anti-CdI2-type Ta2C: theory against experiment

Density
- calculated, DFT (r2SCAN): 14.99 g/cm³
- calculated, r2SCAN+rVV10: 15.09 g/cm³
- calculated, rev-vdW-DF2: 15.01 g/cm³
- calculated, r2SCAN+D4: 15.05 g/cm³
- calculated, DFT (PBEsol): 15.18 g/cm³
- calculated, DFT-LDA: 15.49 g/cm³
- calculated, DFT (PBE): 14.81 g/cm³
- expt.: 15.1 g/cm³ (298 K)
- expt.: 15 g/cm³
- expt.: 14.9 g/cm³ (X-ray density)

Resistivity at 300 K
- calculated, the Boltzmann equation for a metal (on r2SCAN's electron-phonon coupling, with PBEsol's spin-orbit correction): 26.6 μΩ cm
- calculated, DFT (PBEsol): 14.76 μΩ cm
- calculated, PBEsol+SOC: 28 μΩ cm
- calculated, DFT (r2SCAN): 14 μΩ cm
- expt.: 49 μΩ cm (293 K)